Calculated properties

gas-phase ion-pair formation e⁻ + VH(OEt)3 → V(OEt)3⁺ + H⁻ + e⁻
functional: ωB97M-V//ωB97X-D3(BJ)
remark: not checked against measurements
0 K thermochemical limit for the reaction: 7.95 eV

8-formula-unit SrTiO₃ perovskite supercell with 3 Nd substituted for Sr and 3 Al for Ti, one quasi-random cell, stress-free
functional: DFT-PBEsol
remark: not checked against measurements
formation energy relative to 0.625 perovskite SrTiO₃ + 0.375 perovskite NdAlO₃: 65.2 meV per formula unit

TiBr₄ adsorbed on the CH₃-precovered Al-terminated Al₃Ti(110) surface (7.1 CH₃/nm²), 1.4 nm² cell
functional: r2SCAN+rVV10//rev-vdW-DF2
remark: the layer has a lower arrangement that the search missed; the search may have missed a lower arrangement of the layer; the layer is metastable; a rough estimate, and no saddle
penetration barrier through the adlayer, relative to the gas-phase molecule: 0.80 eV

alpha-quartz SiO₂, C-Na pair (C_O–Naᵢ), charge 0, spin 1/2, about C1 symmetry, nucleus: Na with 4 O at 2.07 to 2.34 Å, part of the defect, 4.84 Å from the atom with the most spin
functional: PBEsol on HSE06 geometries
²³Na quadrupolar coupling constant C_Q: -6.72 MHz
net unpaired spin inside the atomic Voronoi polyhedron: 0.000 electrons

amorphous gallium zinc oxide with an atomic Ga:Zn ratio of 1:2, Zn atom (bonded to 4 O at 1.92 to 2.05 Å), defect-free, quenched sample 6
functional: LAK on r2SCAN geometries
remark: such values missed their lab check; a learned potential made the glass
⁶⁷Zn quadrupole coupling constant (C_Q): -15.8 MHz

thermal ALD of HfSi on Si-terminated HfSi(210) (setting with b < c < a) by sequential exposure to HfBr₄, SiH₄ and finally H₂, doses: 10 Pa for 2 s then 100 Pa for 10 s then 100 Pa for 10 s, with 5 s purges
functional: a mean-field microkinetic model on RPBE//rev-vdW-DF2 (worse than guessing on published processes)
remark: this model missed its lab check; no growth of HfSi; that may be false, as this functional puts deposition too far uphill
net Hf deposition per ALD cycle at 100 °C: 0.00 atoms/nm²
net Si deposition per ALD cycle at 100 °C: 0.00 atoms/nm²
net Hf deposition per ALD cycle at 200 °C: 0.00 atoms/nm²
net Si deposition per ALD cycle at 200 °C: 0.00 atoms/nm²
net Hf deposition per ALD cycle at 300 °C: 0.00 atoms/nm²
net Si deposition per ALD cycle at 300 °C: 0.00 atoms/nm²

gaseous Sn(OMe), name: methoxotin
functional: binary-encounter-Bethe (BEB) theory on G0W0 levels//ωB97X-D3(BJ)
remark: not checked against measurements
incident electron energy at maximum ionization cross section: 64 eV

Cu (space group Fm3̄m), Br in an interstitial position (Brᵢ), most stable site, Br taken from HBr with release of H2
functional: RPBE on rescaled r2SCAN geometries
remark: not checked against measurements; the small cell strains the interstitial, raising its energy
dissolution energy neglecting zero-point vibrations: 5.55 eV
zero-point-corrected dissolution energy (zero-point term from r²SCAN): 5.57 eV

gaseous SiH2Et, name: ethyldihydridosilicon
functional: G0W0@ωB97X-D3(BJ)//ωB97X-D3(BJ)
remark: not checked against measurements
vertical ionization energy from occupied level 13 (counted from the HOMO, degenerate levels as one): 24.4 eV

clean (101̄0)-oriented AlN surface, C atom (in C2H5; bonded to 2 H and C, and to Al of the surface) of reacted GaEt3 (split into C4H10Ga (on Al and N) and C2H5 (on Al)), coverage 1.08 per nm²
functional: HSE06 ΔSCF on r2SCAN+rVV10 geometries
remark: its lab check passed, but had no case like this; other products may be lower
C 1s BE (vs. E_vac of the adsorbate-free surface, one-point calibration to experiment): 287.71 eV

Si(OH)₃–OSi(OH)₃ + H2O (aqueous Si–O cleavage, SiO₂ cluster model), 6 further explicit waters, in pure water, associative path
functional: ωB97M-V/SMD//B3LYP-D4
remark: this method missed its lab check; in ωB97M-V/SMD it lies below a neighboring minimum, so is no barrier from that side
activation free energy from the separated reactants to the first transition state (Si–O bond formation) at 25 °C: 38.2 kJ mol⁻¹
Gibbs free energy of the second transition state (H transfer) relative to the separated reactants at 25 °C: 60.1 kJ mol⁻¹
ΔG‡ for H transfer via TS3 measured from the separated reactants at 25 °C: 62.3 kJ mol⁻¹
fourth transition-state free energy with respect to infinitely separated reactants (silicon–oxygen bond cleavage, 25 °C): 57.8 kJ mol⁻¹

perovskite-type SrTiO₃/BaZrO₃ superlattice with (111) interfaces, 2 and 2 cation planes in turn, stress-free, space group P1, pseudocubic axes a ≤ b ≤ c, single domain at 0 K and fixed strain
functional: r2SCAN+rVV10 with PBEsol's Born charges and ε∞
remark: this method missed its lab check; functionals disagree on how polar it is; the cell is polar, so this may be a frozen ferroelectric's response; omits the quantum motion that keeps real SrTiO3 non-polar
average static permittivity ⟨ε_s⟩: 338
static permittivity ε_⊥ perpendicular to the layers: 116
static relative permittivity along the a axis: 331
ε_b(0): 334
static dielectric tensor component ε_cc: 347

clean Si(111)-(2×2) with adatoms, reaction Si4H10(g) → Si2H5* + Si2H5* (dissociative adsorption; Si2H5 goes to the Si rest atom and Si2H5 to the Si adatom) at an adatom and the nearest rest atom (bare Si and bare Si), 1.54 nm² cell
functional: transition-state theory on HSE06-D3(BJ)//r2SCAN+rVV10
remark: r2SCAN+rVV10 missed its lab check on barriers
log10 of the rate constant in s⁻¹ from the adsorbed state at 400 °C: 10.0
log10 of the rate constant in s⁻¹ from the adsorbed state at 600 °C: 10.6
log10 of the rate constant in s⁻¹ from the adsorbed state at 800 °C: 10.9
log10 of the rate constant in s⁻¹ from the adsorbed state at 1000 °C: 11.1

GaN, Be-Si pair (BeGa–SiGa), charge 0, Cs symmetry, local vibrational mode: the 7th highest of 9, shared by the defect's Si and Be, in a phonon gap
functional: DFT-r2SCAN
angle between the c axis and the displacement of the defect Si atom: 43 °

monoclinic ZrO₂ (space group P2₁/c), C-Mg pair (CO–MgZr), charge 0, spin 1, on the O site with 3 Zr at a mean 2.09 Å, about C1 symmetry, nucleus: O with 1 C at 1.32 Å, 1 Mg at 2.16 Å and 2 Zr at 2.21 to 2.75 Å, 1.32 Å from the atom with the most spin
functional: DFT-HSE06
PAW-sphere p spin population of the atom: 0.208 electrons

the gas-phase abstraction Mo((CH3)3CN)2Cl2 + SiCl3 → Mo((CH3)3CN)2Cl + SiCl4
functional: r2SCAN-D4//ωB97X-D3(BJ)
remark: the same calculation in ωB97M-V missed its lab check on transition metals' reaction enthalpies
ΔH of reaction at 298 K: -21.1 kJ mol⁻¹